First-principles data

HISS gives oxygen vacancy with incorporated hydrogen near the interface between amorphous La2O3 and the amorphous SiO2 beneath it (1.6 Å into the amorphous SiO2 from interface 1) (remark: one site in one model; the passivant doesn't stay bonded at the defect; the defect moves or rebonds away from this site; an unsure charge correction; its depth differs with its charge; the same calculation in HSE06 missed its lab check) a transition level above valence band of amorphous La2O3 (+3/+1) of 3.17 eV.